Relaxed structures from a DFT study of these cases:
- a Ge dangling bond (backed by two Si and one Ge) with added F near the interface of SiO2 on relaxed Si0.5Ge0.5(001)
- a Ge dangling bond (backed by two Si and one Ge) near the interface of SiO2 on relaxed Si0.5Ge0.5(001)

They can include metastable forms and reference structures, such as a clean host or a free molecule. Learned potentials proposed many of the starting structures, and made any amorphous part.

A periodic cell (Ge47H3O72Si89, charge -1), relaxed in r2SCAN:
211
Lattice="11.1006 0 0 0 11.1006 0 0.0499 0.6202 30.3851" pbc="T T T"
H 2.726 8.345 0.002
Ge 6.826 1.305 0.18
O 10.46 5.564 0.162
O 10.946 0.349 0.343
O 5.378 9.187 0.402
Ge 1.699 7.34 0.518
O 3.548 10.964 0.453
Si 4.723 4.747 0.737
Si 0.956 1.461 0.802
Si 6.616 6.305 0.752
Si 9.89 10.29 0.846
Si 9.533 4.457 0.913
Si 5.861 8.323 1.704
Si 2.728 0.333 1.816
Ge 5.696 2.845 1.852
Si 2.868 5.734 1.889
Ge 0.095 8.579 1.948
Si 8.143 0.223 1.968
Ge 10.972 3.029 2.114
Si 8.19 5.638 2.333
Ge 4.243 7.191 3.231
Ge 4.144 1.616 3.274
Si 1.456 4.38 3.31
Si 6.994 9.773 3.282
Si 1.536 9.911 3.304
Ge 9.561 1.548 3.427
Ge 9.724 7.173 3.359
Si 6.907 4.141 3.526
Ge 5.527 11.184 4.625
Ge 0.024 0.134 4.684
Si 2.787 2.988 4.706
Ge 0.03 5.714 4.72
Ge 5.513 5.674 4.728
Si 2.859 8.538 4.696
Si 8.356 8.531 4.758
Si 8.32 2.918 4.906
Ge 6.929 1.457 6.143
Ge 1.424 1.565 6.089
Si 4.112 4.337 6.137
Ge 1.462 7.127 6.089
Ge 6.992 7.075 6.102
Si 4.164 9.887 6.111
Si 9.724 9.885 6.123
Si 9.727 4.34 6.15
Ge 0.034 2.969 7.515
Ge 5.548 2.951 7.498
Si 2.764 5.695 7.513
Si 8.342 5.682 7.516
Ge 0.037 8.524 7.506
Ge 5.582 8.522 7.485
Si 2.786 11.241 7.485
Si 8.344 11.208 7.52
Ge 4.133 1.548 8.9
Ge 9.705 1.543 8.889
Si 1.424 4.331 8.909
Si 6.984 4.306 8.892
Ge 4.152 7.107 8.873
Ge 9.698 7.103 8.894
Si 1.444 9.885 8.903
Si 6.983 9.866 8.902
Si 2.792 2.977 10.283
Si 8.355 2.952 10.277
Ge 5.557 5.682 10.262
Ge 11.095 5.668 10.289
Si 2.803 8.508 10.283
Si 8.323 8.511 10.277
Ge 0.028 11.242 10.298
Ge 5.578 11.245 10.287
Si 9.683 9.868 11.642
Ge 1.448 1.585 11.697
Ge 7.003 1.571 11.694
Si 4.148 4.333 11.666
Si 9.693 4.3 11.687
Ge 1.434 7.068 11.663
Ge 6.96 7.098 11.67
Si 4.171 9.873 11.661
Si 8.311 5.664 13.035
Ge 11.07 8.475 12.992
Si 2.843 11.255 13.034
Ge 0.03 2.996 13.116
Ge 5.598 3.041 13.061
Si 2.77 5.639 13.081
Ge 5.539 8.501 13.083
Si 8.366 11.232 13.061
Si 1.388 9.877 14.273
Ge 4.254 1.575 14.43
Ge 9.705 6.999 14.415
Si 7.023 9.837 14.422
Ge 9.702 1.569 14.476
Si 6.935 4.44 14.516
Ge 4.071 7.083 14.467
Si 1.451 4.312 14.571
Si 2.621 8.513 15.731
Si 8.318 3.026 15.81
Si 8.383 8.457 15.778
Ge 0.079 11.21 15.779
Ge 5.71 11.235 15.821
Si 2.821 2.859 15.905
Ge 0.05 5.737 15.97
Ge 5.508 5.833 15.965
Ge 3.743 10.246 16.872
Si 2.005 0.839 16.985
Si 10.188 9.403 16.964
Si 0.831 7.751 17.097
Si 7.13 1.556 17.164
Ge 9.812 4.155 17.332
Si 4.215 4.258 17.254
Si 6.948 7.311 17.271
H 10.803 3.087 17.818
O 8.357 0.919 18.089
O 7.623 6.192 18.236
O 6.375 8.456 18.318
H 3.93 9.863 18.334
Si 5.492 2.632 18.418
O 3.265 5.067 18.377
O 9.798 9.84 18.513
O 1.823 0.734 18.649
O 1.055 7.652 18.749
O 4.32 1.554 18.833
Si 8.794 5.457 19.068
Si 8.907 10.995 19.212
O 0.861 5.188 19.541
Si 2.882 1.544 19.572
O 2.211 2.996 19.638
Si 2.345 4.577 19.622
O 9.823 6.609 19.595
O 6.175 3.101 19.815
Si 0.322 6.689 19.824
Si 6.546 9.082 19.803
O 7.587 10.313 19.865
O 9.836 0.669 20.311
O 5.101 9.61 20.346
O 8.103 4.776 20.377
Si 6.667 4.206 20.87
O 5.536 5.363 20.912
O 7.056 7.949 20.864
O 3.157 1.02 21.061
O 2.952 4.997 21.051
O 3.877 7.409 21.1
O 0.651 7.148 21.332
Si 4.17 5.892 21.579
Si 4.309 8.893 21.575
Si 10.403 11.403 21.795
O 3.014 9.721 22.041
O 9.896 9.89 22.02
O 0.906 11.398 22.04
Si 2.504 11.251 22.247
O 6.822 3.468 22.285
Si 6.827 7.93 22.473
O 5.412 8.692 22.768
O 9.757 1.291 22.885
Si 0.518 6.897 22.921
O 6.824 6.421 23.03
O 4.181 5.78 23.19
O 10.972 5.459 23.265
O 8 8.655 23.261
Si 9.524 9.103 23.37
O 1.948 7.042 23.637
O 10.614 7.959 23.581
O 3.044 0.639 23.688
Si 6.501 3.042 23.808
O 5.104 2.254 23.918
O 9.734 3.48 24.239
O 7.619 1.982 24.285
Si 9.23 1.972 24.25
Si 3.192 6.319 24.362
Si 10.073 5.004 24.535
Si 7.123 5.91 24.547
O 6.525 4.408 24.695
O 8.725 5.875 24.701
O 9.541 10.029 24.655
Si 4.003 1.41 24.752
O 2.737 5.06 25.244
O 3.927 7.408 25.29
O 3.083 2.484 25.518
O 9.77 1.264 25.599
O 6.493 6.974 25.596
O 10.897 5.146 25.906
Si 10.121 10.817 25.902
O 4.684 11.531 25.852
O 0.625 10.626 26.016
Si 3.151 3.898 26.28
Si 5.161 7.579 26.33
O 5.239 9.135 26.76
O 4.595 4.173 26.94
Si 4.49 10.535 27.143
O 9.45 10.227 27.247
O 2.889 10.292 27.283
Si 1.421 10.908 27.409
O 2.135 3.864 27.506
Si 10.614 5.06 27.494
O 1.34 1.391 27.661
O 4.925 6.686 27.654
O 9.113 5.584 27.808
O 10.787 3.526 28.028
Si 5.153 5.14 28.112
O 6.713 4.742 28.221
O 0.587 6.039 28.218
Si 1.152 2.86 28.278
Si 10.15 9.69 28.609
O 0.609 10.173 28.599
O 4.994 11.133 28.558
O 10.222 8.092 28.749
Si 7.979 5.413 28.953
Si 0.186 7.051 29.427
O 4.42 4.967 29.539
O 7.439 6.802 29.64
O 1.546 2.826 29.833
O 9.319 10.295 29.84
O 8.614 4.463 30.113
Si 5.114 11.319 30.22

A periodic cell (Ge47H3O72Si89, charge +1), relaxed in r2SCAN:
211
Lattice="11.1006 0 0 0 11.1006 0 0.0499 0.6202 30.3851" pbc="T T T"
O 10.366 5.525 0.089
O 10.942 0.395 0.326
O 5.409 9.226 0.404
O 3.501 10.948 0.414
Ge 1.621 7.337 0.454
Si 4.633 4.856 0.675
Si 6.604 6.301 0.724
Ge 6.487 1.188 0.806
Si 0.961 1.497 0.798
Si 9.914 10.305 0.785
Si 9.491 4.425 0.901
Si 5.858 8.312 1.702
Si 2.694 0.311 1.807
Si 2.809 5.788 1.872
Ge 0.079 8.592 1.921
Ge 5.595 3.089 1.977
Si 8.246 0.199 2.09
Ge 10.979 3.057 2.109
Si 8.187 5.661 2.317
Ge 4.231 7.199 3.221
Ge 4.149 1.528 3.279
Si 1.465 4.395 3.304
Ge 9.739 7.176 3.345
Si 6.977 9.729 3.313
Si 1.527 9.897 3.298
Ge 9.624 1.599 3.485
Si 6.956 4.22 3.608
Ge 0.054 0.131 4.705
Si 2.814 3.01 4.695
Ge 0.045 5.723 4.723
Si 2.862 8.542 4.699
Ge 5.56 11.166 4.671
Ge 5.505 5.722 4.765
Si 8.391 8.526 4.771
Si 8.337 2.929 4.95
Ge 1.459 1.57 6.09
Si 4.124 4.343 6.148
Ge 1.469 7.136 6.098
Ge 7 7.105 6.127
Si 4.162 9.881 6.131
Si 9.74 9.893 6.138
Ge 6.942 1.469 6.176
Si 9.748 4.365 6.169
Ge 0.061 2.983 7.52
Ge 5.553 2.961 7.52
Si 2.769 5.704 7.52
Si 8.355 5.703 7.53
Ge 0.049 8.532 7.521
Ge 5.589 8.537 7.513
Si 8.36 11.21 7.537
Si 2.804 11.252 7.502
Ge 9.729 1.547 8.892
Ge 4.145 1.554 8.92
Si 1.442 4.34 8.921
Si 6.996 4.321 8.901
Ge 4.163 7.106 8.885
Ge 9.712 7.115 8.912
Si 1.457 9.894 8.912
Si 6.995 9.878 8.92
Si 2.804 2.984 10.297
Si 8.375 2.963 10.274
Ge 5.571 5.689 10.277
Ge 11.108 5.676 10.3
Si 2.814 8.515 10.289
Si 8.335 8.52 10.291
Ge 0.045 11.249 10.311
Ge 5.593 11.255 10.304
Ge 1.458 1.595 11.709
Ge 7.019 1.584 11.698
Si 4.161 4.339 11.677
Si 9.706 4.305 11.692
Ge 1.448 7.077 11.671
Ge 6.973 7.108 11.681
Si 4.182 9.877 11.668
Si 9.696 9.876 11.652
Si 8.324 5.67 13.037
Ge 11.081 8.48 13
Si 2.855 11.262 13.038
Ge 0.04 3.003 13.125
Ge 5.614 3.05 13.068
Si 2.783 5.647 13.088
Ge 5.549 8.508 13.092
Si 8.381 11.244 13.066
Si 1.401 9.883 14.277
Ge 4.267 1.58 14.431
Ge 9.717 6.999 14.42
Si 7.035 9.847 14.422
Ge 9.713 1.577 14.486
Si 6.95 4.451 14.521
Ge 4.084 7.088 14.476
Si 1.462 4.321 14.576
Si 2.634 8.52 15.733
Si 8.332 3.04 15.814
Si 8.391 8.46 15.773
Ge 0.088 11.213 15.779
Ge 5.72 11.243 15.819
Si 2.835 2.867 15.902
Ge 0.061 5.741 15.977
Ge 5.523 5.838 15.97
Ge 3.757 10.253 16.871
Si 2.016 0.845 16.977
Si 10.195 9.403 16.958
Si 0.843 7.758 17.099
Si 7.139 1.566 17.159
Ge 9.828 4.159 17.343
Si 4.228 4.263 17.256
Si 6.96 7.317 17.278
H 10.821 3.086 17.81
O 8.375 0.915 18.055
O 7.641 6.195 18.231
O 6.383 8.459 18.319
H 3.95 9.871 18.331
Si 5.501 2.634 18.424
O 3.28 5.08 18.368
O 9.79 9.827 18.502
O 1.832 0.739 18.636
O 1.063 7.663 18.747
O 4.33 1.552 18.825
Si 8.806 5.464 19.077
Si 8.909 10.996 19.192
O 0.877 5.196 19.528
Si 2.889 1.551 19.561
O 2.224 3.005 19.611
Si 2.36 4.585 19.614
O 9.836 6.613 19.602
O 6.174 3.111 19.82
Si 0.336 6.694 19.825
Si 6.548 9.098 19.802
O 7.579 10.337 19.846
O 9.848 0.668 20.279
O 5.1 9.617 20.341
O 8.111 4.778 20.38
Si 6.671 4.217 20.872
O 5.552 5.384 20.916
O 7.07 7.979 20.873
O 2.968 4.994 21.045
O 3.149 1.028 21.051
O 3.875 7.417 21.097
O 0.676 7.142 21.333
Si 4.177 5.902 21.573
Si 4.304 8.902 21.569
Si 10.395 11.39 21.763
O 3.006 9.727 22.032
O 9.901 9.87 21.977
O 0.893 11.406 22.04
Si 2.492 11.256 22.229
O 6.814 3.48 22.291
Si 6.829 7.961 22.479
O 9.704 1.257 22.845
O 5.403 8.704 22.77
Si 0.533 6.904 22.92
O 6.839 6.449 23.035
O 4.183 5.793 23.189
O 11.025 5.455 23.29
O 7.989 8.701 23.283
Si 9.53 9.108 23.341
O 10.592 7.94 23.561
O 3.033 0.648 23.673
O 1.956 7.086 23.652
Si 6.493 3.059 23.812
O 5.078 2.301 23.943
O 9.671 3.488 24.114
Si 9.199 1.972 24.194
O 7.588 1.971 24.29
Si 3.191 6.33 24.353
Si 10.067 4.977 24.499
Si 7.148 5.925 24.54
O 9.615 10.049 24.616
Si 3.975 1.428 24.731
O 6.546 4.425 24.704
O 8.751 5.891 24.702
O 2.707 5.065 25.222
O 3.938 7.384 25.32
O 3.041 2.471 25.531
O 9.787 1.304 25.553
O 6.523 6.981 25.609
O 4.656 11.531 25.834
O 10.851 4.997 25.908
Si 10.151 10.863 25.858
O 0.654 10.685 26.028
Si 3.11 3.903 26.252
Si 5.186 7.57 26.33
O 5.245 9.132 26.778
O 4.556 4.178 26.922
Si 4.484 10.53 27.1
O 9.453 10.274 27.204
O 2.901 10.284 27.346
Si 1.429 10.911 27.433
O 2.108 3.884 27.497
Si 10.574 4.989 27.486
O 4.979 6.682 27.674
O 1.387 1.381 27.755
O 9.061 5.474 27.829
O 10.787 3.493 28.113
Si 5.118 5.123 28.096
O 0.51 6.049 28.161
Si 1.176 2.868 28.308
O 6.646 4.628 28.299
O 5.026 11.172 28.523
Si 10.12 9.708 28.559
O 0.591 10.147 28.594
O 10.134 8.11 28.737
Si 7.934 5.317 28.97
Si 0.091 7.039 29.371
O 4.35 4.972 29.524
O 7.43 6.733 29.635
O 9.297 10.351 29.796
O 1.599 2.872 29.864
Si 5.01 11.258 30.146
O 8.526 4.359 30.168
H 2.712 8.942 30.309

A periodic cell (Ge47H3O72Si89, charge +1), relaxed in HSE06:
211
Lattice="11.1006 0 0 0 11.1006 0 0.0499 0.6202 30.3851" pbc="T T T"
O 10.348 5.535 0.109
O 10.934 0.386 0.34
O 5.414 9.219 0.415
O 3.504 10.93 0.422
Ge 1.62 7.325 0.468
Si 4.634 4.867 0.691
Si 6.606 6.297 0.748
Si 0.958 1.487 0.786
Si 9.917 10.29 0.792
Ge 6.468 1.165 0.855
Si 9.485 4.425 0.915
Si 5.859 8.307 1.713
Si 2.69 0.306 1.804
Si 2.81 5.785 1.889
Ge 0.083 8.585 1.932
Ge 5.599 3.098 1.989
Si 8.261 0.181 2.109
Ge 10.988 3.054 2.106
Si 8.188 5.657 2.334
Ge 4.231 7.202 3.228
Ge 4.147 1.521 3.279
Si 1.469 4.389 3.311
Si 6.981 9.72 3.321
Si 1.529 9.898 3.303
Ge 9.74 7.175 3.355
Ge 9.632 1.602 3.49
Si 6.96 4.218 3.624
Ge 0.057 0.129 4.71
Si 2.82 3.005 4.696
Ge 0.047 5.719 4.727
Si 2.864 8.545 4.703
Ge 5.56 11.159 4.672
Ge 5.507 5.721 4.768
Si 8.395 8.523 4.781
Si 8.343 2.925 4.957
Ge 1.463 1.569 6.092
Si 4.127 4.342 6.148
Ge 1.472 7.134 6.099
Ge 7.003 7.101 6.131
Si 4.163 9.881 6.135
Si 9.743 9.893 6.142
Ge 6.944 1.463 6.175
Si 9.751 4.363 6.173
Ge 0.065 2.981 7.519
Ge 5.556 2.96 7.517
Si 2.773 5.7 7.518
Si 8.358 5.699 7.531
Ge 0.052 8.53 7.521
Ge 5.591 8.536 7.512
Si 2.806 11.25 7.503
Si 8.363 11.208 7.537
Ge 9.732 1.547 8.891
Ge 4.147 1.555 8.919
Si 1.445 4.34 8.919
Si 7.001 4.318 8.898
Ge 4.164 7.106 8.883
Ge 9.713 7.114 8.911
Si 1.46 9.893 8.911
Si 6.998 9.877 8.918
Si 2.805 2.985 10.293
Si 8.377 2.963 10.27
Ge 5.574 5.687 10.271
Ge 11.112 5.674 10.295
Si 2.816 8.514 10.284
Si 8.335 8.52 10.288
Ge 0.048 11.249 10.307
Ge 5.597 11.254 10.299
Si 9.698 9.876 11.644
Ge 1.462 1.593 11.706
Ge 7.023 1.583 11.693
Si 4.163 4.34 11.67
Si 9.707 4.306 11.685
Ge 1.451 7.076 11.667
Ge 6.973 7.106 11.678
Si 4.184 9.877 11.662
Si 8.326 5.667 13.03
Ge 11.082 8.48 12.992
Si 2.86 11.259 13.032
Ge 0.04 3.005 13.117
Ge 5.616 3.049 13.059
Si 2.787 5.645 13.08
Ge 5.547 8.507 13.087
Si 8.384 11.241 13.056
Si 1.405 9.881 14.267
Ge 4.27 1.579 14.421
Ge 9.718 7.001 14.41
Si 7.04 9.847 14.41
Ge 9.712 1.576 14.474
Si 6.953 4.447 14.511
Ge 4.081 7.088 14.472
Si 1.465 4.324 14.564
Si 2.627 8.521 15.728
Si 8.332 3.036 15.804
Si 8.393 8.462 15.761
Ge 0.095 11.216 15.76
Ge 5.725 11.244 15.806
Si 2.836 2.868 15.884
Ge 0.059 5.741 15.964
Ge 5.529 5.834 15.958
Si 10.198 9.41 16.94
Ge 3.757 10.258 16.855
Si 2.022 0.852 16.958
Si 0.834 7.758 17.092
Si 7.138 1.568 17.154
Si 4.228 4.257 17.238
Ge 9.836 4.149 17.327
Si 6.968 7.312 17.264
H 10.824 3.07 17.795
O 8.362 0.927 18.067
O 7.666 6.193 18.203
O 6.388 8.445 18.308
H 3.95 9.876 18.316
Si 5.491 2.63 18.406
O 3.285 5.072 18.351
O 9.794 9.848 18.477
O 1.827 0.755 18.614
O 1.042 7.656 18.738
O 4.323 1.546 18.796
Si 8.809 5.448 19.062
Si 8.908 10.998 19.186
Si 2.889 1.551 19.542
O 0.886 5.191 19.509
O 2.238 3.008 19.61
Si 2.369 4.586 19.599
O 9.836 6.585 19.61
O 6.146 3.106 19.808
Si 0.334 6.679 19.818
Si 6.552 9.088 19.787
O 7.588 10.319 19.832
O 9.842 0.66 20.284
O 8.098 4.754 20.347
O 5.104 9.611 20.318
Si 6.664 4.2 20.856
O 5.553 5.37 20.927
O 7.063 7.973 20.862
O 3.153 1.025 21.029
O 2.974 5.007 21.024
O 3.895 7.42 21.097
O 0.674 7.12 21.329
Si 4.18 5.903 21.568
Si 4.316 8.909 21.554
Si 10.407 11.394 21.762
O 3.018 9.734 22.016
O 9.923 9.877 21.992
O 0.905 11.414 22.024
Si 2.501 11.26 22.212
O 6.825 3.458 22.27
Si 6.828 7.97 22.466
O 5.414 8.73 22.754
O 9.728 1.26 22.851
Si 0.525 6.89 22.915
O 6.823 6.464 23.032
O 4.166 5.793 23.181
O 11.01 5.447 23.287
O 7.995 8.703 23.256
Si 9.533 9.101 23.338
O 10.587 7.928 23.549
O 3.041 0.651 23.656
O 1.94 7.069 23.659
Si 6.504 3.046 23.791
O 5.106 2.262 23.925
Si 9.221 1.963 24.203
O 9.722 3.468 24.159
O 7.613 1.984 24.284
Si 3.183 6.324 24.352
Si 10.065 4.976 24.506
Si 7.13 5.916 24.524
O 9.597 10.015 24.632
Si 3.991 1.414 24.718
O 6.523 4.418 24.672
O 8.729 5.86 24.684
O 2.724 5.056 25.225
O 3.932 7.378 25.316
O 3.078 2.47 25.517
O 9.783 1.27 25.557
O 6.51 6.965 25.602
O 4.653 11.514 25.828
O 10.837 5.051 25.917
Si 10.14 10.832 25.864
O 0.642 10.643 26.028
Si 3.121 3.893 26.252
Si 5.179 7.56 26.323
O 5.236 9.12 26.775
O 4.551 4.17 26.951
Si 4.479 10.519 27.097
O 9.447 10.259 27.215
O 2.897 10.285 27.347
Si 1.419 10.894 27.424
O 2.096 3.859 27.476
Si 10.564 4.992 27.491
O 1.36 1.366 27.722
O 4.978 6.677 27.668
O 9.054 5.469 27.851
O 10.774 3.483 28.081
Si 5.116 5.126 28.112
O 0.505 6.027 28.191
Si 1.157 2.85 28.28
O 6.64 4.628 28.322
O 5.025 11.154 28.525
Si 10.122 9.697 28.566
O 0.59 10.14 28.595
O 10.143 8.101 28.74
Si 7.93 5.314 28.991
Si 0.085 7.028 29.386
O 4.352 4.995 29.54
O 7.423 6.725 29.659
O 1.576 2.843 29.837
O 9.303 10.336 29.805
Si 5.003 11.237 30.146
O 8.521 4.354 30.185
H 2.716 8.917 30.309

A periodic cell (Ge47H3O72Si89, charge -1), relaxed in HSE06:
211
Lattice="11.1006 0 0 0 11.1006 0 0.0499 0.6202 30.3851" pbc="T T T"
H 2.726 8.328 0.002
Ge 6.836 1.298 0.17
O 10.445 5.568 0.176
O 10.947 0.343 0.368
O 5.373 9.181 0.418
Ge 1.698 7.329 0.53
O 3.556 10.959 0.47
Si 0.957 1.457 0.804
Si 4.725 4.752 0.762
Si 6.615 6.303 0.781
Si 9.527 4.46 0.931
Si 9.893 10.283 0.858
Si 5.859 8.324 1.719
Si 2.731 0.336 1.821
Ge 5.705 2.837 1.853
Si 2.869 5.734 1.908
Si 8.143 0.219 1.974
Ge 0.1 8.574 1.958
Ge 10.978 3.03 2.121
Si 8.191 5.638 2.356
Ge 4.242 7.196 3.241
Ge 4.147 1.62 3.28
Si 1.46 4.379 3.322
Si 6.997 9.771 3.29
Si 1.54 9.915 3.308
Ge 9.561 1.548 3.43
Ge 9.727 7.176 3.371
Si 6.906 4.135 3.533
Ge 5.529 11.184 4.627
Ge 0.025 0.135 4.685
Si 2.792 2.991 4.714
Ge 0.032 5.713 4.727
Ge 5.514 5.673 4.729
Si 2.861 8.544 4.702
Si 8.36 8.535 4.767
Si 8.323 2.918 4.912
Ge 6.931 1.455 6.146
Ge 1.427 1.564 6.091
Si 4.112 4.34 6.142
Ge 1.466 7.13 6.093
Ge 6.994 7.074 6.103
Si 4.166 9.891 6.116
Si 9.726 9.89 6.128
Si 9.727 4.342 6.154
Ge 0.037 2.971 7.515
Ge 5.55 2.953 7.498
Si 2.767 5.697 7.516
Si 8.344 5.683 7.518
Ge 0.039 8.528 7.508
Ge 5.585 8.524 7.484
Si 2.788 11.242 7.488
Si 8.346 11.209 7.524
Ge 9.707 1.547 8.889
Ge 4.133 1.552 8.901
Si 1.427 4.333 8.909
Si 6.986 4.309 8.891
Ge 4.153 7.111 8.874
Ge 9.699 7.106 8.895
Si 1.447 9.887 8.904
Si 6.986 9.867 8.901
Si 2.792 2.981 10.283
Si 8.358 2.957 10.274
Ge 5.559 5.684 10.26
Ge 11.098 5.67 10.286
Si 2.804 8.512 10.281
Si 8.323 8.514 10.277
Ge 0.031 11.246 10.297
Ge 5.58 11.246 10.283
Si 9.684 9.871 11.637
Ge 1.45 1.588 11.697
Ge 7.005 1.574 11.688
Si 4.148 4.338 11.662
Si 9.694 4.304 11.682
Ge 1.437 7.071 11.66
Ge 6.961 7.1 11.67
Si 4.172 9.876 11.657
Si 8.313 5.665 13.03
Ge 11.07 8.479 12.987
Si 2.847 11.256 13.03
Ge 0.03 3.002 13.111
Ge 5.6 3.044 13.053
Si 2.773 5.641 13.077
Ge 5.537 8.504 13.081
Si 8.369 11.234 13.053
Si 1.393 9.878 14.267
Ge 4.257 1.578 14.422
Ge 9.705 7.004 14.409
Si 7.027 9.842 14.412
Ge 9.701 1.572 14.469
Si 6.939 4.441 14.508
Ge 4.068 7.088 14.467
Si 1.452 4.32 14.562
Si 2.614 8.518 15.729
Si 8.319 3.027 15.804
Si 8.383 8.463 15.768
Ge 0.085 11.215 15.763
Ge 5.714 11.241 15.81
Si 2.822 2.865 15.888
Ge 0.048 5.742 15.96
Ge 5.515 5.833 15.955
Si 10.188 9.413 16.949
Ge 3.744 10.255 16.858
Si 2.01 0.85 16.967
Si 0.821 7.756 17.095
Si 7.129 1.562 17.162
Si 4.215 4.256 17.236
Ge 9.822 4.151 17.32
Si 6.955 7.311 17.262
H 10.813 3.081 17.802
O 8.344 0.934 18.102
O 7.647 6.195 18.212
O 6.378 8.445 18.314
H 3.933 9.872 18.321
Si 5.481 2.632 18.404
O 3.271 5.065 18.357
O 9.794 9.86 18.491
O 1.82 0.752 18.629
O 1.032 7.651 18.746
O 4.314 1.549 18.808
Si 8.796 5.445 19.057
Si 8.903 11 19.208
O 0.872 5.184 19.517
Si 2.883 1.549 19.555
O 2.227 3.004 19.63
Si 2.357 4.583 19.605
O 9.824 6.582 19.609
O 6.138 3.11 19.806
Si 0.32 6.675 19.822
Si 6.545 9.079 19.794
O 7.589 10.304 19.852
O 9.831 0.661 20.315
O 8.087 4.755 20.348
O 5.1 9.61 20.327
Si 6.654 4.2 20.86
O 5.539 5.365 20.929
O 7.048 7.955 20.863
O 3.156 1.027 21.043
O 2.959 5.014 21.027
O 3.889 7.421 21.109
O 0.655 7.115 21.333
Si 4.17 5.901 21.579
Si 4.314 8.909 21.566
Si 10.411 11.406 21.795
O 3.02 9.739 22.028
O 9.929 9.891 22.03
O 0.913 11.421 22.033
Si 2.509 11.267 22.237
O 6.822 3.455 22.268
Si 6.823 7.954 22.47
O 5.416 8.728 22.758
O 9.755 1.283 22.886
Si 0.511 6.877 22.922
O 6.813 6.452 23.037
O 4.156 5.782 23.186
O 7.998 8.687 23.242
O 10.975 5.441 23.278
Si 9.529 9.099 23.365
O 10.59 7.929 23.561
O 3.048 0.652 23.677
O 1.931 7.039 23.655
Si 6.503 3.04 23.793
O 5.121 2.231 23.909
O 7.631 2.002 24.282
Si 9.239 1.963 24.254
O 9.774 3.457 24.259
Si 3.18 6.318 24.367
Si 10.071 4.99 24.543
Si 7.111 5.91 24.539
Si 4.013 1.407 24.747
O 6.5 4.412 24.666
O 8.71 5.841 24.685
O 9.555 9.994 24.667
O 2.74 5.058 25.252
O 3.928 7.399 25.291
O 3.111 2.493 25.515
O 9.754 1.235 25.597
O 6.491 6.966 25.599
O 10.871 5.16 25.923
Si 10.118 10.797 25.909
O 4.677 11.523 25.852
O 0.621 10.617 26.022
Si 3.154 3.898 26.288
Si 5.16 7.576 26.33
O 5.233 9.133 26.754
O 4.583 4.184 26.969
Si 4.486 10.53 27.144
O 9.45 10.214 27.257
O 2.886 10.293 27.284
Si 1.417 10.902 27.411
O 2.125 3.85 27.499
Si 10.599 5.056 27.508
O 1.332 1.384 27.656
O 4.931 6.692 27.659
O 9.1 5.573 27.837
O 10.78 3.518 28.024
Si 5.146 5.153 28.135
O 0.573 6.027 28.236
Si 1.142 2.85 28.273
O 6.7 4.741 28.254
Si 10.154 9.685 28.617
O 0.61 10.169 28.6
O 4.989 11.117 28.563
O 10.228 8.09 28.759
Si 7.969 5.408 28.983
Si 0.178 7.043 29.441
O 4.414 5 29.562
O 7.431 6.794 29.671
O 1.532 2.812 29.826
O 9.33 10.293 29.848
O 8.604 4.459 30.141
Si 5.115 11.309 30.226
